Calculated properties

We ran RPBE//r2SCAN+rVV10 on the reaction Br* + H* → HBr(g) (recombinative desorption) at two bonded surface atoms (Si-Br and C-H) on otherwise H-covered 4H-SiC(11-20) (surface cell area 1.07 nm²) (remark: r2SCAN+rVV10 missed its lab check on barriers; the saddle may be that of another motion) and found that its activation barrier is 3.35 eV, its reverse barrier (from the adsorbed products) is 0.01 eV and its overall barrier (largest rise from any state to a later one, desorption included) is 3.35 eV.
When the reaction Al(CH3)3(g) → Al(CH3)2* + CH3* (dissociative adsorption; Al(CH3)2 goes to the N atom and CH3 to the Ga atom) at two bonded surface atoms (bare Ga and bare N) on GaN(10-10) surface without adsorbates (surface cell area 1.32 nm²) is calculated with r2SCAN+rVV10 (remark: this method missed its lab check on barriers; no saddle was found), the activation barrier (from the start of the path) is 0.00 eV.
When the reaction H2(g) + Cl* → H* + HCl(g) (exchange with a surface group; the two bonds swap partners) at a surface Ge atom next to Ge on Cl-terminated Si(001)-(2×1) (surface cell area 2.36 nm²) is calculated with rev-vdW-DF2//r2SCAN+rVV10 (remark: not checked against measurements), the activation barrier (from the adsorbed state) is 1.74 eV, the transition-state energy (relative to the separated reactants) is 1.70 eV and the reverse barrier (from the adsorbed products) is 1.35 eV.
When the reaction BH3(g) → BH2* + H* (dissociative adsorption) at the two atoms of one dimer (bare Si and bare Si) on clean Si(001)-2×1, with one Sn atom just under the site (2.36 nm² cell) is calculated with RPBE//r2SCAN+rVV10 (remark: r2SCAN+rVV10 missed its lab check on barriers), the activation barrier (from the adsorbed state) is 0.08 eV, the transition-state energy (relative to the separated reactants) is -1.54 eV and the reverse barrier is 0.05 eV.
We ran HSE06-D3(BJ)//r2SCAN+rVV10 on the etch step (*Ge)2(*GeCl)SiCl + Cl(g) → (*Ge)2SiCl2 + *GeCl• (Cl• breaking the Si-Ge dimer bond, from the Si side; Ge in place of three of the site's Si neighbours) on Si(100)-(2×1) surface with every surface dimer terminated by one Cl per atom (surface unit cell of 1.18 nm²) (remark: this method missed its lab check on barriers; a structure isn't fully relaxed; its electronic state is in doubt; other bonds change too; semilocal DFT tends to lower or remove radicals' barriers; the etchant has already bound at the start; the saddle may be that of another motion) and found that its activation barrier (from an intermediate) is 0.50 eV.
We ran HSE06-D3(BJ)//r2SCAN+rVV10 with a ωB97M-V cluster correction on the etch step (*Ge)2(*GeH)GeH + HF(g) → (*Ge)2(*GeH)GeF + H2(g) (HF replacing H) on (100) germanium with a 2×1 dimer reconstruction and every dimer atom singly H-terminated (1.28 nm² supercell) (remark: r2SCAN+rVV10 missed its lab check on barriers) and found that its activation barrier (from the adsorbed state) is 1.63 eV, its transition-state energy (relative to the separated reactants) is 1.45 eV and its reverse barrier (from the adsorbed products) is 1.80 eV.
When the ligand transfer O* + TiF4 → O-TiF3* + F*, which hands F to a top Si atom (originally bonded to 4 O) on amorphous SiO2 with 1.4 free OH per nm² (1.45 nm² cell) is calculated with RPBE//r2SCAN+rVV10 (remark: not checked against measurements; a higher saddle may lie on the way; one patch of a glass that a learned potential made; the barrier may be largely the molecule's release from another site; the site is in a strained three-membered ring; the surface is metastable, as it has a lower form), the activation barrier (from the adsorbed state) is 0.73 eV, the transition-state energy (relative to the separated reactants) is 0.72 eV and the reverse barrier is 1.56 eV.
When the reaction C3H9Si* + H2 → C3H10Si + H* at a full inhibitor layer of (dimethylamino)trimethylsilane (bound by SiMe3(NMe2) + H* → SiC3H9* + C2H7N; 2.5 per nm²) on amorphous HfO₂ with 6.7 OH/nm² (1.19 nm² surface unit cell) is calculated with optB88-vdW//r2SCAN+rVV10 (remark: r2SCAN+rVV10 missed its lab check on layers' densities and losses; one patch of a glass that a learned potential made), the activation barrier (from the adsorbed state) is 2.48 eV, the transition-state energy (relative to the separated reactants) is 2.31 eV, the reaction energy (from the separated reactants to the adsorbed products) is 0.78 eV, the reaction energy (from the separated reactants to the separated products) is 1.42 eV and the desorption energy of the gaseous product is 0.64 eV.
When the reaction O-H* + Ru(EtCp)(dmpd) → O-Ru(EtCp)* + Hdmpd (Ru(EtCp)(dmpd) = (2,4-dimethylpentadienyl)(ethylcyclopentadienyl)ruthenium) on amorphous TiO2 with 4.1 OH per nm² (1.46 nm² cell) is calculated with r2SCAN+rVV10 (remark: this method missed its lab check on barriers; a lower path may exist; one patch of a glass that a learned potential made), the activation barrier (from the adsorbed state) is 0.79 eV and the transition-state energy (relative to the separated reactants) is -0.63 eV.
When the reaction MoCp2H2 → MoH(C5H5)2* + H* (MoCp2H2 = bis(cyclopentadienyl)dihydridomolybdenum) on hydroxylated m-ZrO₂(-111) with 4.5 bridging OH/nm² (1.33 nm² surface unit cell) is calculated with ωB97M-V//r2SCAN+rVV10 (remark: r2SCAN+rVV10 missed its lab check on barriers; includes a rearrangement of the surface), the activation barrier (from the adsorbed state) is 2.57 eV.
We ran r2SCAN+rVV10 on the reaction Si-CH3 + CH3OH → Si-OCH3 + CH4 of one molecule with one Si-CH3 bond in methyl-terminated OSG (SiCOH) with Me/Si ≈ 0.67 (Si₂₇C₁₈O₄₅H₅₄ cell) (bond with the minimum transition-state energy among those sampled) (remark: barely checked against measurements; the glass is a bond-switching model; probably about 0.2 eV too low, to judge by coupled cluster on molecules) and found that its activation barrier (from the molecule's lowest state beside the bond) is 2.00 eV.
We ran optB88-vdW//r2SCAN+rVV10 on the reaction [C4H9O3P]H* + MoCl5 → [C4H9O3P]MoCl4* + HCl at a full inhibitor layer of butylphosphonic acid (bound by BuPO3H2 → PC4H10O3* + ½ H2; 5.6 per nm²) on clean TiN (100) facet (1.78 nm² surface unit cell) (remark: not checked against measurements; from a constrained structure, not a true saddle; the adsorbed precursor is ionized, so this holds only at about one per cell) and found that its activation barrier (from the adsorbed state) is 6.40 eV.